Computed values

At the r2SCAN meta-GGA level, ScAl₃ (space group Pm-3m) (Cu3Au-type (L1_2) structure, compressive loading along [110], other stress components fully relaxed) (remark: past the first instability in r2SCAN) shows a true stress in compression at 30% strain of 211.4 GPa.